First-principles data

Ga5AlN3As3 (P31m), point defect Ge_As (next to 1 Al and 3 Ga), 1 in 9 / HSE06 hybrid DFT / mean density of states in a window of roughly ±0.4 eV centred on EF: 0.103 states/eV per atom
L21 NbRu2Al / HSEsol / mean density of states in a window of roughly ±0.4 eV centred on EF: 0.030 states/eV per atom
Sr2Ir3Rh (R-3m) / r2SCAN meta-GGA / mean density of states in a window of roughly ±0.4 eV centred on EF: 0.898 states/eV per atom
Sr2RhAgN (P4/mmm) / HSE06 hybrid DFT / mean density of states in a window of roughly ±0.4 eV centred on EF: 0.345 states/eV per atom / G_VRH: 35.31 GPa / Young's modulus E in the Hill approximation: 89.93 GPa / elastic constant C11: 102.3 GPa / elastic constant C12: 20.89 GPa / elastic constant C13: 33.45 GPa
RuSn2 (I4/mcm) / DFT-LDA / mean density of states in a window of roughly ±0.4 eV centred on EF: 0.688 states/eV per atom
zinc-blende FeN (F-43m) / DFT (PBEsol) / mean density of states in a window of roughly ±0.4 eV centred on EF: 0.697 states/eV per atom
perovskite Ti3AlC, point defect Si_C, 1 in 8 / r2SCAN meta-GGA / mean density of states in a window of roughly ±0.4 eV centred on EF: 0.691 states/eV per atom
RuRh2Pt (I4/mmm), Zn substituting for Pt, 12.5% Zn / DFT-LDA / mean density of states in a window of roughly ±0.4 eV centred on EF: 1.148 states/eV per atom